When Y4Ru2CuZn in R-3m is calculated with r2SCAN meta-GGA, the zinc 3d occupation number per atom is 9.9 and the DOS-weighted average of E − EF over occupied Zn 3d states is -7.46 eV.